With r2SCAN+rVV10, we obtain for C₁₆H₂₀CoN₁₄ in P-1, No. 2 a minimum nitrogen–hydrogen bond distance d_min of 1.02 angstrom, a minimum carbon–hydrogen bond distance d_min of 1.09 angstrom, a minimum carbon–nitrogen bond distance d_min of 1.17 angstrom and a minimum cobalt–nitrogen bond distance d_min of 2.06 angstrom. Calculations on Ba₂LaRu₃O₁₂ in C2/m, No. 12 with r²SCAN yield a formation energy per atom of -1.91 eV/atom.